Computed values

the gas-phase dissociation AlH(iBu)⁺ → AlH⁺ + iBu was studied in ωB97M-V//ωB97X-D3(BJ) (remark: not checked against measurements), where its dissociation energy at 0 K equals 3.89 eV.
the reaction H₂CN⁺(g, rearranged) → CH₂(g) + N⁺(g) (parent molecule: methaniminyl radical) was studied in ωB97M-V//ωB97X-D3(BJ) (remark: not checked against measurements), where its dissociation energy at 0 K equals 13.63 eV.
the gas-phase dissociation Si(OMe)3(OiPr)⁺ → Si(OMe)2(OiPr) + OCH3⁺ (rearranged) was studied in ωB97M-V//ωB97X-D3(BJ) (remark: not checked against measurements), where its dissociation energy at 0 K equals 3.24 eV.
Within ωB97M-V//ωB97X-D3(BJ), the gas-phase dissociation TeI4⁺ (rearranged) → TeI3 + I⁺ (remark: not checked against measurements) is found to have a dissociation energy at 0 K of 3.41 eV.
Within ωB97M-V//ωB97X-D3(BJ), the gas-phase dissociation RhCp(CO)(PMe3)⁺ → Rh(CO)(PMe3) + Cp⁺ (remark: not checked against measurements) is found to have a dissociation energy at 0 K of 5.63 eV.
Within ωB97M-V//ωB97X-D3(BJ), the gas-phase dissociation Al(OiPr)3⁻ → Al(OiPr)2 + OiPr⁻ (remark: not checked against measurements) is found to have a dissociation energy at 0 K of 3.39 eV.
Within ωB97M-V//ωB97X-D3(BJ), the gas-phase dissociation HfCp2Me2⁻ → HfCp2Me + CH3⁻ (remark: not checked against measurements; more diffuse functions might bind the anion more; the ion is at best metastable) is found to have a dissociation energy at 0 K of 2.76 eV.
Within ωB97M-V//ωB97X-D3(BJ), the gas-phase dissociation GaMe(NMe2)2⁻ → Ga(NMe2)2⁻ + CH3 (remark: not checked against measurements; the ion is at best metastable) is found to have a dissociation energy at 0 K of 1.51 eV.
the gas-phase dissociation HfF2(NMe2)⁻ → HfF2⁻ + NMe2 was studied in ωB97M-V//ωB97X-D3(BJ) (remark: not checked against measurements), where its dissociation energy at 0 K equals 3.74 eV.
the gas-phase dissociation CuH⁻ → Cu⁻ + H was studied in ωB97M-V//ωB97X-D3(BJ) (remark: not checked against measurements), where its dissociation energy at 0 K equals 2.00 eV.
Within ωB97M-V//ωB97X-D3(BJ), the gas-phase dissociation P(O)H2⁻ → PH2⁻ + O (remark: not checked against measurements) is found to have a dissociation energy at 0 K of 5.27 eV.
the gas-phase dissociation RuCpMe(CO)2⁺ → RuMe(CO)2 + Cp⁺ was studied in ωB97M-V//ωB97X-D3(BJ) (remark: not checked against measurements), where its dissociation energy at 0 K equals 4.81 eV.
the gas-phase dissociation Zr(NMe2)⁺ (rearranged) → Zr + NMe2⁺ was studied in ωB97M-V//ωB97X-D3(BJ) (remark: not checked against measurements; an atom's spin-orbit lowering may be too small; a ground state's spin is unsure; the ion is taken intact, though it has a lower isomer), where its dissociation energy at 0 K equals 6.50 eV.
Within ωB97M-V//ωB97X-D3(BJ), the gas-phase dissociation SiHFCl2⁻ → SiHFCl + Cl⁻ (remark: not checked against measurements) is found to have a dissociation energy at 0 K of 1.58 eV.
Within ωB97M-V//ωB97X-D3(BJ), the gas-phase dissociation ScMe2⁻ → ScMe + CH3⁻ (remark: not checked against measurements; spin-contaminated) is found to have a dissociation energy at 0 K of 3.21 eV.
Within ωB97M-V//ωB97X-D3(BJ), the gas-phase H-loss channel [TiHCl]⁺ → [TiCl]⁺ + H (remark: not checked against measurements) is found to have a dissociation energy at 0 K of 1.95 eV.
the gas-phase fragmentation of precursor ion NiCl₂(PH₃)⁺ to product ion NiCl₂⁺ and neutral PH₃ was studied in ωB97M-V//ωB97X-D3(BJ) (remark: not checked against measurements; a ground state's spin is unsure; spin-contaminated), where its dissociation energy at 0 K equals 2.88 eV.
the gas-phase O-loss channel [RhO(OH)]⁺ → [Rh(OH)]⁺ + O was studied in ωB97M-V//ωB97X-D3(BJ) (remark: not checked against measurements; unsure, as CCSD(T) disagrees; a ground state's spin is unsure), where its dissociation energy at 0 K equals 2.87 eV.
the gas-phase dissociation ZnEt(OEt)⁺ → Zn(OEt)⁺ + C2H5 was studied in ωB97M-V//ωB97X-D3(BJ) (remark: not checked against measurements), where its dissociation energy at 0 K equals 2.33 eV.
Within ωB97M-V//ωB97X-D3(BJ), the gas-phase dissociation NiPr2⁻ → CH3CHNCH(CH3)2 + CH3⁻ (parent molecule: diisopropylaminyl radical) (remark: not checked against measurements) is found to have a dissociation energy at 0 K of 1.47 eV.
Within ωB97M-V//ωB97X-D3(BJ), the gas-phase dissociation Y(MeCp)2⁻ → Y(MeCp) + MeCp⁻ (remark: not checked against measurements; spin-contaminated; a ground state's spin is unsure) is found to have a dissociation energy at 0 K of 2.71 eV.
the gas-phase dissociation SnCl2(NHMe2)⁺ → SnCl2⁺ + HNMe2 was studied in ωB97M-V//ωB97X-D3(BJ) (remark: not checked against measurements), where its dissociation energy at 0 K equals 2.62 eV.
Within ωB97M-V//ωB97X-D3(BJ), the gas-phase dissociation GaH3(PMe3)⁻ (in loosely held pieces) → GaH3⁻ + PMe3 (remark: not checked against measurements; the ion is at best metastable; a dipole-bound anion wouldn't show in this basis) is found to have a dissociation energy at 0 K of 0.28 eV.
Within ωB97M-V//ωB97X-D3(BJ), the gas-phase dissociation InMeCl⁻ → InCl + CH3⁻ (remark: not checked against measurements) is found to have a dissociation energy at 0 K of 2.67 eV.